r2SCAN+rVV10 predicts that the reaction Si-N + H2O → Si-OH + H-N of one molecule with one Si-N bond in hydrogenated amorphous silicon carbonitride (SiCN:H) with 21% H (modelled as Si46N32C26H28) (at one 1.79 Å bond picked as typical, with the attacked Si bonded to 3 N and 1 C, and the leaving N to 3 Si at angles of 116° and 120° to the bond, at the transition state) (remark: the glass is a bond-switching model; the attacked bond doesn't fully break; a higher saddle may lie on the way) has a Bader charge of the attacked Si of 2.99 e, a Bader charge of the leaving N of -2.16 e, a Bader charge of the molecule's O of -1.41 e and a Bader charge of the transferred H of 0.56 e.